{"compound": "GaAlSb2", "space_group": "P-4m2", "system": "Cr on Ga's site, an ordered alloy, in the growth that favours it most, with chemical potentials relative to the elements of -0.13 eV for Cr and -0.24 eV for Ga", "method": "r2SCAN+rVV10 with HSE06 band edges", "remark": "not checked against measurements", "formation energy with Fermi level at valence band top (charge 0) [eV]": 1.58, "formation energy with Fermi level at valence band top (charge -1) [eV]": 2.17, "formation energy with Fermi level at valence band top (charge -2) [eV]": 3.26, "formation energy with Fermi level in mid gap [eV]": 1.58}
{"compound": "carbon", "space_group": "Fd-3m, No. 227", "system": "C-site Al at the (111) ISF, charge state 0, with its electron or hole retained, as under heavy doping", "method": "HSE06 on r2SCAN geometries (VASP)", "remark": "not checked against measurements; the cell has little or no gap", "segregation energy (on the site nearest the fault plane, negative if bound) [eV]": -0.680}
{"compound": "hexagonal La2O3", "space_group": "P-3m1", "system": "F on O's site next to Ge on La's site, charge +2, on the O site with 6 La at 2.73 Å", "method": "r²SCAN", "remark": "such values missed their lab check, which had only other elements", "initial-state La 3d binding-energy shift from the perfect crystal (mean over 2 atoms 2.9 Å from the defect's centre) [eV]": 0.47, "initial-state La 3d binding-energy shift from the perfect crystal (mean over 2 atoms 3.3 Å from the defect's centre) [eV]": 0.28, "initial-state La 3d binding-energy shift from the perfect crystal (one atom 4.2 Å from the defect's centre, the lower in value of 2 sorts there) [eV]": 0.18, "initial-state La 3d binding-energy shift from the perfect crystal (one atom 4.2 Å from the defect's centre, the higher in value of 2 sorts there) [eV]": 0.29, "initial-state La 3d binding-energy shift from the perfect crystal (mean over 2 atoms 5.0 Å from the defect's centre) [eV]": 0.37}
{"compound": "bixbyite indium oxide", "space_group": "Ia-3, No. 206", "system": "(Hf_{In}–O_{i}) defect complex, charge -1, C1 symmetry, local vibrational mode: the highest of 5", "method": "RPBE at r2SCAN's lattice", "remark": "its lab check passed, but had no case like this", "harmonic wavenumber (80-site cell, one k-point) [cm-1]": 742}
{"compound": "formation of Sn(CH2)(CH3)3 and H2 from Sn(CH3)4 and a free H atom via gas-phase abstraction", "method": "r2SCAN-D4//ωB97X-D3(BJ)", "reaction enthalpy at 298 K [kJ/mol]": -18.7}
{"compound": "IGZO", "system": "primary knock-on oxygen atom, layered, ordered Ga/Zn sites, lattice constants b < a < c, 2 Ga + 2 Zn neighbours, 182 atoms, T = 0 K, PKA direction [0.08 1 0.03], 40° from the nearest bond direction, impact parameter 0.6 Å on the O atom 3.2 Å along the path, single run with E_PKA = 17.2 eV", "method": "PBEsol on r2SCAN geometries", "remark": "not checked against measurements", "energy stored in the relaxed damage [eV]": 5.20}
{"compound": "first TS of aqueous Si-O scission in SiF3-OSi(OH)3 (SiO2 cluster model) by H2O2, its O-O bond preserved", "system": "3 further explicit waters, etchant at 1 mol/L, associative path; at this point: Si-O forms and H transfer", "method": "B3LYP-D4/C-PCM", "Si-O distance (bond to the leaving group) [Å]": 1.597, "magnitude of the imaginary frequency [cm-1]": 131, "Si-O distance (forming bond) [Å]": 2.243, "angle between the forming bond and the bond to the leaving group [degrees]": 87}
{"compound": "MgO", "space_group": "Fm-3m", "system": "B on Mg's site next to interstitial H, charge +1, spin 1/2, about Cs symmetry, nucleus: H with 1 O at 1.15 Å, part of the defect, 1.56 Å from the atom with the most spin", "method": "r2SCAN on HSE06 geometries", "remark": "this charge is never the stable one", "isotropic ¹H hyperfine coupling a [MHz]": 211, "axial ¹H hyperfine coupling b (A∥ = a + 2b) [MHz]": 44.6, "net spin on the atom (in its Voronoi cell) [electrons]": 0.264}
{"compound": "hydroxylated monoclinic HfO2(-111), with 2.3 terminal OH, 2.3 bridging OH and 2.3 H2O per nm²", "system": "C atom (in C2H6In; bonded to 3 H and In; one of 2 alike) of the adsorbed product of the step O-H* + InMe3 → O-InMe2* + CH4, coverage 0.76 per nm²", "method": "HSE06 ΔSCF on r2SCAN+rVV10 geometries", "remark": "its lab check passed, but had no case like this; the product may have lower forms", "core-level C 1s binding energy (from the vacuum level of the adsorbate-free surface, calibrated to one measured line) [eV]": 288.81}
{"compound": "bare Rh(111) following chlorine adsorption, 16.1 × 10¹⁴ cm⁻² Cl added", "system": "A = 0.75 nm² per surface cell", "method": "r2SCAN+rVV10", "remark": "a rebuilt layer, which a real surface needn't reach; from a provisional projection; r2SCAN+rVV10's magnetism here may be an artefact", "mean ICOHP of the intact back bonds to Rh before the modification (surface Rh bonded to 1 Cl of the added atoms) [eV]": -1.26, "mean ICOHP of the intact back bonds to Rh after the modification (surface Rh bonded to 1 Cl of the added atoms) [eV]": -1.24}
{"compound": "reaction Zr(N(CH3)2)2(Cp)* → Zr(N(CH3)2)2* + (Cp)* on Al-terminated D023-ZrAl3(110)", "method": "harmonic transition-state theory on rev-vdW-DF2", "remark": "this method missed its lab check on barriers; the saddle has no imaginary mode on a rigid slab", "log10 of the forward rate constant in s⁻¹ (200 °C)": -10.0, "log10 of the forward rate constant in s⁻¹ (300 °C)": -5.9, "log10 of the forward rate constant in s⁻¹ (400 °C)": -2.9, "log10 of the backward rate constant in s⁻¹ (300 °C, per site at unit coverages)": -1.0}
{"compound": "amorphous In-Ga oxide (In:Ga = 3:1)", "system": "O atom (neighbours In at 2.17 Å (which has 5 O), In at 2.19 Å (5 O), In at 2.26 Å (4 O), In at 2.32 Å (5 O); 2.41 Å from the defect) at an O vacancy (charge 0; the missing O was bonded to 3 In; nearest metals In at 1.6 Å, In at 1.8 Å, In at 2.3 Å, Ga at 3.6 Å and In at 3.8 Å)", "method": "r2SCAN with half a core hole", "remark": "such values missed their lab check; a learned potential made the glass", "shift of the onset of the O K-edge absorption (relative to the same atom without the defect) [eV]": -0.44, "shift of the centroid of the O K-edge absorption (relative to the same atom without the defect) [eV]": -0.29}
{"compound": "silylated SiO2 (α-cristobalite, (101) face) with 2.4 –OSi(CH₃)₃ and 2.4 residual OH per nm²", "system": "N atom (in NH; bonded to H, and to C and Si of the surface; accepting an H bond from O, donating an H bond to O) of reacted NH (turned into CH4N (with CH3 from the slab, on Si)), coverage 0.61 × 10¹⁴ cm⁻²", "method": "HSE06 ΔSCF on r2SCAN+rVV10 geometries", "remark": "not checked against measurements; one of several forms of this termination; other products may be lower", "core-level N 1s binding-energy shift (relative to N bonded to 3 H in gaseous NH3) [eV]": -1.96}
{"compound": "2H-molybdenum ditelluride", "space_group": "P6_3/mmc, No. 194", "system": "Au_{i} defect", "method": "HSE06", "remark": "a lower state may be missing; spin-orbit coupling matters here, and is left out; less sure for a partly filled d or f shell; this method missed its lab check", "transition level above valence band (+1/-1) [eV]": 1.02, "transition level below conduction band (+1/-1) [eV]": 0.19}
{"compound": "BiSbTe3", "space_group": "P2/m, No. 10", "system": "Zn_{i} defect, ordered alloy", "method": "r2SCAN+rVV10", "Bader charge of the Zn atom (defect charge +2) [e]": 0.57, "Bader charge of the Zn atom (defect charge 0) [e]": 0.44}
{"compound": "gas-phase protolysis Pt(CH3)3Cp + HBr → Pt(CH3)3Br + CpH", "method": "transition-state theory with Eckart tunneling on PW6B95-D3(BJ)//ωB97X-D3(BJ)", "remark": "the same calculation in ωB97M-V missed its lab check on rates", "log10 of the rate constant in cm³ molecule⁻¹ s⁻¹ (100 °C, high-pressure limit)": -23.4, "log10 of the rate constant in cm³ molecule⁻¹ s⁻¹ (200 °C, high-pressure limit)": -21.3, "log10 of the rate constant in cm³ molecule⁻¹ s⁻¹ (300 °C, high-pressure limit)": -19.9, "log10 of the rate constant in cm³ molecule⁻¹ s⁻¹ (400 °C, high-pressure limit)": -18.9}